r2SCAN+rVV10 run on hydroxylated α-cristobalite SiO2(101) (single silanols, 4.9 OH/nm²), band of the Zr-O stretch of OH bonded to Zr (mixed with the motion of the slab's own bonds; one mode per cell) at the reacting site after the step Zr-O-H* + HfCl4 → Zr-O-HfCl3* + HCl (earlier: ZrCl4 binds at O-H and loses Cl as HCl, then H2O replaces the grafted group's Cl with OH, releasing HCl (three times)), computational cell 1.6 nm² in area (remark: the product may have lower forms; less sure, as it couples to atoms that were held) finished: relative weight of the specified vibration in the band = 49 %
r2SCAN+rVV10 run on β-Si3N4(0001) with 6.0 NH2/nm² and 6.0 NH/nm², band of the skeletal bend at C bonded to O and Ru (mixed with the skeletal bend at Ru bonded to six C and N; 2 modes per cell) at the reacting site after the step Ru(dmbd)(CO)3 → Ru(dmbd)(CO)2* + CO (dmbd = 2,3-dimethylbutadiene), computational cell 1.5 nm² in area (remark: the product may have lower forms; less sure, as it couples to atoms that were held) finished: relative weight of the specified vibration in the band = 24 %
r2SCAN+rVV10 run on hydroxylated monoclinic HfO2(-111), with 2.3 terminal OH and 2.3 bridging OH per nm², band of the skeletal bend at CH bonded to two C and Ru (mixed with the antisymmetric Ru-C stretch of CH bonded to two C and Ru; 2 modes per cell) at the reacting site after the step O-H* + RuCp2 → O-Ru(C5H5)* + CpH, 1.3 nm² cell (remark: the product may have lower forms) finished: relative weight of the specified vibration in the band = 56 %
r2SCAN+rVV10 run on bare Mo(110), band of the in-plane vibration of H bonded to three Mo (mixed with the up-and-down vibration of H bonded to three Mo; the higher in wavenumber of 2 such; one mode per cell) at the reacting site before the step C5H5* + H* → CpH (earlier: CpH dissociates at a bond to H), 1.1 nm² cell finished: relative weight of the specified vibration in the band = 79 %